Computed values

Formula & Space group & System & Method & Remark & top zone-centre optical mode [cm⁻¹] & measured \\
\hline
Hg$_3$Pt$_2$Sr & No. 191 & under +2.25% shear between [0001] and [11$\bar{2}$0] & r2SCAN meta-GGA & without LO-TO splitting & 169 & - \\
AsBrCl$_2$ & No. 1 & at p = 4 GPa & r2SCAN+D3(BJ) & without LO-TO splitting & 349 & - \\
tetragonal PTO & - & ε_[100] = +2%, uniaxial & DFT (PBEsol) & without LO-TO splitting & 646 & unstrained PbTiO3 (tetragonal, P4mm): highest zone-centre phonon 794 cm⁻¹ (single crystal, A1(LO3) mode, Raman) \\
TaV$_4$W & No. 216 & - & DFT (PBEsol) & without LO-TO splitting & 422 & - \\
AsBa$_2$F$_2$SbZn$_2$ & No. 99 & ε_[100] = -1%, uniaxial & DFT (PBEsol) & without LO-TO splitting & 255 & - \\
ClIO$_2$Tl$_2$ & No. 25 & under biaxial strain of +2.4% in the (001) plane & rVV10 & without LO-TO splitting & 469 & - \\
AlKS$_2$ & No. 115 & - & GAM & without LO-TO splitting & 459 & - \\
PdPtSi$_4$ & No. 123 & at p = 15 GPa & r2SCAN meta-GGA & without LO-TO splitting & 476 & - \\
Al$_3$As$_4$In$_3$Sb$_2$ & No. 156 & at p = 3 GPa & DFT (PBEsol) & without LO-TO splitting & 381 & - \\
bismuth sodium titanate & No. 146 & - & HSE03+SOC & without LO-TO splitting & 839 & - \\
ZrTiBSe & P-6m2 & - & MACE-MPA-0 (machine-learned potential) & without LO-TO splitting & 417 & - \\
Br$_4$C$_6$O$_6$Ru$_2$ & No. 12 & at p = 1 GPa & r2SCAN+D3(BJ) & without LO-TO splitting & 2181 & - \\
Sc2InSe & R-3m & - & PET-MAD-S 1.6 (machine-learned potential) & without LO-TO splitting & 259 & - \\
O$_3$PtSr & No. 186 & - & PET-MAD-S 1.6 (machine-learned potential) & without LO-TO splitting & 666 & - \\
Sc4InN2S & P-6m2 & - & DFT (PBEsol) & without LO-TO splitting & 461 & - \\
B$_4$TiY & No. 71 & - & SevenNet-0 (machine-learned potential) & without LO-TO splitting & 716 & - \\